Computed values

At the r2SCAN meta-GGA level, TiVC2 [R-3m] shows a ΔHf of -0.77 eV per atom. At the r2SCAN meta-GGA level, InAsO4 (indium arsenate) [Pbcn] shows a ΔHf of -1.60 eV per atom. In experiments on InAsO4 (phase not stated), the formation enthalpy is -233.8 kcal/mol, or -1.69 eV/atom (298 K). At the r2SCAN meta-GGA level, BiRhS [P213] shows a ΔHf of -0.49 eV per atom. At the r2SCANh level, Cu16Zn8RuSi7Te16S16 [P2] shows a ΔHf of -0.44 eV per atom. According to r2SCAN meta-GGA, MgZr3C2N2 [P4/mmm] has a ΔHf of -1.22 eV per atom. At the r2SCAN+rVV10 level, K2HgB3CN2 [C2] shows a ΔHf of -0.72 eV per atom. At the r2SCAN+rVV10 level, SnSbTe2I [P321] shows a ΔHf of -0.26 eV per atom. According to r2SCAN+rVV10, Mg17OsS18 [P4/mmm] has a ΔHf of -1.55 eV per atom. At the r2SCAN+rVV10 level, Ca2CdO3 [C2/m] shows a ΔHf of -2.64 eV per atom. According to r2SCAN meta-GGA, Y4Ir5 [P63/mmc] has a ΔHf of -0.68 eV per atom. According to r2SCAN meta-GGA, Ni4Mn4Ti7TaO24 [R3] has a ΔHf of -2.61 eV per atom. At the r2SCAN meta-GGA level, CsTaAs2O6 [Cm] shows a ΔHf of -2.08 eV per atom. According to r2SCAN meta-GGA, AlSi6 [P-3m1] has a ΔHf of 0.10 eV per atom. According to r2SCAN meta-GGA, Ti3W3C2N4 [P63/mmc] has a ΔHf of -1.08 eV per atom. According to r2SCAN+rVV10, Rb7InTe4 [R-3m] has a ΔHf of -1.04 eV per atom. According to r2SCAN meta-GGA, Cs2CuPdI5 [P4/mmm] has a ΔHf of -0.89 eV per atom. According to r2SCAN+D4, CdI2-type silicon disulfide [P-3m1] has a ΔHf of -0.65 eV per atom. In the lab, SiS2 (Ibam) shows a formation enthalpy of -250.6 kJ/mol, or -0.8658 eV/atom (298 K). According to r2SCAN meta-GGA, La2Te2O7 [Fd-3m] has a ΔHf of -2.22 eV per atom. At the r2SCAN meta-GGA level, CaLaTaO4F2 [P-1] shows a ΔHf of -3.73 eV per atom. At the r2SCAN meta-GGA level, Ba2Ru3Ga8 [C2/m] shows a ΔHf of -0.42 eV per atom. At the r2SCAN meta-GGA level, SrRu2P2 [I4/mmm] shows a ΔHf of -1.04 eV per atom. According to r2SCAN meta-GGA, AgNiO2 (silver nickelate) [Pnma] has a ΔHf of -0.71 eV per atom. According to r2SCAN meta-GGA, Zn3(BO3)2 [P-1] has a ΔHf of -2.08 eV per atom. According to r2SCAN meta-GGA, CsSc2ZrTe2 [P4/mmm] has a ΔHf of -0.98 eV per atom.